DFT results

At the GGA-PBEsol level, La3YSe6 (P3m1) shows a wavenumber of the lowest-lying optical phonon at the Brillouin zone centre (negative if imaginary) of 48.87 1/cm, a mean electronic dielectric constant ε∞ of 8.650 and an isotropically averaged refractive index n(λ → ∞) of 2.941.
According to GGA-PBEsol, L21 InPd2Mn (biaxially strained by +0.75% in the (001) plane) has a wavenumber of the lowest-lying optical phonon at the Brillouin zone centre (negative if imaginary) of 117.4 1/cm.